[N12] Cu1 Ga4 Ni2 Y1 (space group R-3m) (remark: doubtful: it includes the strain energy of another functional's geometry): E_form = -0.51 eV/atom
[MACE-MPA-0+D3(BJ) (machine-learned potential)] CaMgS2O8 (space group P-3m1): E_form = -2.30 eV/atom
[GGA-PBEsol] Ge2 La1 Mn3 (space group P63/mmc): E_form = -0.34 eV/atom
[HSE] Cu1 Ge4 (space group P3121) (remark: doubtful: it includes the strain energy of another functional's geometry): E_form = 0.30 eV/atom
[GGA-PBEsol] Bi1 Ge2 Sb1 Se5 (space group Cm): E_form = -0.24 eV/atom
[SCAN] Al2 As1 Ga4 Sb5 (space group C2) (remark: doubtful: it includes the strain energy of another functional's geometry): E_form = -0.21 eV/atom
[GGA-PBEsol] Ba1 Mo3 Te3 (space group P63/m): E_form = -0.62 eV/atom
[r²SCAN] Cu1 Si3 Y1 (space group P2/m): E_form = -0.45 eV/atom
[GGA-PBEsol] Cu5 Pd1 (space group Cmmm): E_form = -0.06 eV/atom
[SevenNet-l3i5 (machine-learned potential)] Ga2 O7 Si2 (space group C2/m): E_form = -2.29 eV/atom
[PET-OMat-S (machine-learned potential)] Hg3 Se4 Zn1 (space group I-42m): E_form = -0.31 eV/atom
[SCAN+rVV10] Co3Cu (space group P3m1) (remark: doubtful: it includes the strain energy of another functional's geometry): E_form = 0.03 eV/atom
[mBEEF] Ca3 Co1 Mn1 O6 (space group R-3c) (remark: doubtful: it includes the strain energy of another functional's geometry): E_form = -2.57 eV/atom
[rev-vdW-DF2] Ge1 Nb5 (space group Cmmm) (remark: doubtful: it includes the strain energy of another functional's geometry): E_form = -0.16 eV/atom
[SevenNet-0 (machine-learned potential)] tetragonal Pb3O4: E_form = -1.08 eV/atom [observed: formation enthalpy = -718.4 kJ/mol, or -1.064 eV/atom (298.15 K)]
[SOGGA] S1 Te3 Zn4 (space group I-42m) (remark: doubtful: it includes the strain energy of another functional's geometry): E_form = -0.42 eV/atom